Calculated properties

According to HSE06-D3(BJ)//r2SCAN+rVV10 with a CCSD(T) cluster correction, the reaction H(g) + Cl* → HCl(g) (abstraction by a radical) at a surface Ge atom on Cl-covered Ge(001)-2×1 (2.56 nm² cell) (remark: not checked against measurements) has an adsorption energy before reaction (negative if bound) of -0.02 eV, a reaction energy after desorption of the gaseous product, relative to the separated reactants of -0.93 eV, a reaction energy to the adsorbed product state, referenced to the separated reactants, before desorption of -1.17 eV and an E_des (product) of 0.23 eV.
According to optB88-vdW on rev-vdW-DF2 geometries, an ordered monolayer of the carboxylic acid C5H10O2 (R-COOH → RCOO* + ½ H2, R = butyl) on adsorbate-free Ag(111) surface (coverage 5.56 molecules nm⁻², 2 per surface cell) (remark: this kind of calculation missed its lab check; such changes were mostly too negative; noisy by about 0.05 eV) has a work function shift ΔΦ on coating of -0.29 eV.